Simulation summary

## monoclinic Ba2PO4I (P21/c)
r²SCAN results
mean Bader charge on barium atoms: 1.64 e
mean Bader charge on phosphorus atoms: 3.85 e
mean Bader charge on oxygen atoms: -1.58 e
mean Bader charge on iodine atoms: -0.79 e

## triclinic TlHS4 (P-1)
r2SCAN+rVV10 results
mean Bader charge on thallium atoms: 0.66 e
mean Bader charge on hydrogen atoms: 0.08 e
mean Bader charge on sulfur atoms: -0.18 e

## tetragonal FeSr2O3Br (P4/nmm)
r2SCAN+U+rVV10 results
mean Bader charge on strontium atoms: 1.58 e
mean Bader charge on iron atoms: 1.79 e
mean Bader charge on oxygen atoms: -1.39 e
mean Bader charge on bromine atoms: -0.78 e

## monoclinic Ir2CdF12 (C2/c)
r²SCAN results
mean Bader charge on cadmium atoms: 1.58 e
mean Bader charge on iridium atoms: 2.52 e
mean Bader charge on fluorine atoms: -0.55 e

## orthorhombic gadolinium pyrosilicate (Pnma)
r²SCAN results
mean Bader charge on gadolinium atoms: 2.27 e
mean Bader charge on silicon atoms: 3.31 e
mean Bader charge on oxygen atoms: -1.59 e

## trigonal LaBa2Se3 (P-3m1)
r2SCAN+rVV10 results
mean Bader charge on barium atoms: 1.36 e
mean Bader charge on lanthanum atoms: 1.68 e
mean Bader charge on selenium atoms: -1.46 e

## orthorhombic Ta3ZrB4 (Pmm2)
r²SCAN results
mean Bader charge on zirconium atoms: 1.48 e
mean Bader charge on tantalum atoms: 1.05 e
mean Bader charge on boron atoms: -1.16 e

## monoclinic Ni3O5B (P2/m)
r2SCAN+U results
mean Bader charge on nickel atoms: 1.39 e
mean Bader charge on boron atoms: 2.41 e
mean Bader charge on oxygen atoms: -1.32 e

## La2Cu3Al (P63/mmc)
r²SCAN results
mean Bader charge on lanthanum atoms: 1.13 e
mean Bader charge on copper atoms: -0.88 e
mean Bader charge on aluminum atoms: 0.39 e

## Nb5Ge3 (P63/mcm)
r²SCAN results
mean Bader charge on niobium atoms: 0.78 e
mean Bader charge on germanium atoms: -1.30 e

## C8H9BrF3NO (P1)
r2SCAN+rVV10 results
mean Bader charge on carbon atoms: 0.48 e
mean Bader charge on hydrogen atoms: 0.09 e
mean Bader charge on oxygen atoms: -1.23 e
mean Bader charge on nitrogen atoms: -1.31 e
mean Bader charge on bromine atoms: -0.12 e
mean Bader charge on fluorine atoms: -0.67 e

## trigonal Na2SeF6 (P-31m)
r²SCAN results
mean Bader charge on sodium atoms: 0.91 e
mean Bader charge on selenium atoms: 2.37 e
mean Bader charge on fluorine atoms: -0.70 e

## orthorhombic CuLa2Si (Amm2)
r²SCAN results
mean Bader charge on lanthanum atoms: 1.20 e
mean Bader charge on copper atoms: -0.98 e
mean Bader charge on silicon atoms: -1.42 e

## Ti2InS (R3m)
r²SCAN results
mean Bader charge on titanium atoms: 1.24 e
mean Bader charge on indium atoms: -0.77 e
mean Bader charge on sulfur atoms: -1.70 e

## trigonal Cu2NaKSe2 (P-3m1)
r²SCAN results
mean Bader charge on potassium atoms: 0.78 e
mean Bader charge on sodium atoms: 0.85 e
mean Bader charge on copper atoms: 0.20 e
mean Bader charge on selenium atoms: -1.02 e

## orthorhombic Ir2La3Si3 (Cmcm)
r²SCAN results
mean Bader charge on lanthanum atoms: 1.43 e
mean Bader charge on iridium atoms: -1.92 e
mean Bader charge on silicon atoms: -0.15 e

## tetragonal ZnPt2Y3 (P4/mmm)
r²SCAN results
mean Bader charge on yttrium atoms: 1.67 e
mean Bader charge on platinum atoms: -1.89 e
mean Bader charge on zinc atoms: -1.23 e

## tetragonal IrTiInO6 (P42nm)
r²SCAN results
mean Bader charge on indium atoms: 2.02 e
mean Bader charge on titanium atoms: 2.37 e
mean Bader charge on iridium atoms: 2.13 e
mean Bader charge on oxygen atoms: -1.09 e

## cubic AuCu4Ta (F-43m)
r²SCAN results
mean Bader charge on tantalum atoms: 1.45 e
mean Bader charge on copper atoms: -0.16 e
mean Bader charge on gold atoms: -0.82 e

## orthorhombic VP3 (Imm2)
r²SCAN results
mean Bader charge on vanadium atoms: 1.23 e
mean Bader charge on phosphorus atoms: -0.41 e

## orthorhombic Co4Ba2Ge3As (Amm2)
r²SCAN results
mean Bader charge on barium atoms: 1.29 e
mean Bader charge on cobalt atoms: 0.00 e
mean Bader charge on germanium atoms: -0.58 e
mean Bader charge on arsenic atoms: -0.83 e

## tetragonal PtFr3O4 (I4/mmm)
r²SCAN results
mean Bader charge on francium atoms: 0.87 e
mean Bader charge on platinum atoms: 1.38 e
mean Bader charge on oxygen atoms: -1.00 e

## monoclinic C13H14N4OS (P21)
r2SCAN+rVV10 results
mean Bader charge on carbon atoms: 0.38 e
mean Bader charge on hydrogen atoms: 0.08 e
mean Bader charge on oxygen atoms: -1.24 e
mean Bader charge on nitrogen atoms: -1.27 e
mean Bader charge on sulfur atoms: 0.28 e

## orthorhombic Ga2Ir2Ba (Fddd)
r²SCAN results
mean Bader charge on barium atoms: 1.34 e
mean Bader charge on iridium atoms: -1.08 e
mean Bader charge on gallium atoms: 0.41 e

## monoclinic cobalt metaphosphate (C2/c)
r2SCAN+U results
mean Bader charge on cobalt atoms: 1.53 e
mean Bader charge on phosphorus atoms: 3.89 e
mean Bader charge on oxygen atoms: -1.55 e

## tetragonal PaMnGe2O8 (I-4m2)
r2SCAN+U results
mean Bader charge on manganese atoms: 1.92 e
mean Bader charge on protactinium atoms: 3.12 e
mean Bader charge on germanium atoms: 2.46 e
mean Bader charge on oxygen atoms: -1.25 e

## tetragonal Al2Cu2PtPdZr2 (P-4m2)
r²SCAN results
mean Bader charge on zirconium atoms: 1.64 e
mean Bader charge on palladium atoms: -1.84 e
mean Bader charge on platinum atoms: -2.46 e
mean Bader charge on copper atoms: -0.70 e
mean Bader charge on aluminum atoms: 1.21 e

## LiAlSeS (Cc)
r²SCAN results
mean Bader charge on lithium atoms: 0.89 e
mean Bader charge on aluminum atoms: 2.30 e
mean Bader charge on selenium atoms: -1.56 e
mean Bader charge on sulfur atoms: -1.63 e

## monoclinic InPt2SrGe (P21/m)
r²SCAN results
mean Bader charge on strontium atoms: 1.45 e
mean Bader charge on platinum atoms: -1.14 e
mean Bader charge on indium atoms: 0.44 e
mean Bader charge on germanium atoms: 0.38 e

## tetragonal Np2CuLiO2Se2 (P-4m2)
r²SCAN results
mean Bader charge on lithium atoms: 0.87 e
mean Bader charge on copper atoms: 0.25 e
mean Bader charge on neptunium atoms: 2.02 e
mean Bader charge on oxygen atoms: -1.34 e
mean Bader charge on selenium atoms: -1.24 e

## monoclinic InCu5Pt6 (P2/m)
r²SCAN results
mean Bader charge on platinum atoms: -0.49 e
mean Bader charge on copper atoms: 0.39 e
mean Bader charge on indium atoms: 1.02 e

## FeCoAl2 (Pmma)
r²SCAN results
mean Bader charge on iron atoms: -1.66 e
mean Bader charge on cobalt atoms: -2.03 e
mean Bader charge on aluminum atoms: 1.85 e